Computed values

Compound & Case & Functional & Remark & Mean length of the bonds involved in the stretch [angstrom] \\
\hline
hydroxylated (101) face of α-cristobalite SiO2 with 4.9 OH nm⁻² present as single silanols & band of the antisymmetric Si-O stretch of O bonded to two Si (one mode per cell) at the reacting site after the step O-SiMe3* + SiCl4 → O-SiCl3* + SiMe3Cl (earlier: SiMe3(NMe2) binds at O-H and loses NMe2 as HNMe2), 1.6 nm² supercell & rev-vdW-DF2 & the product may have lower forms & 1.626 \\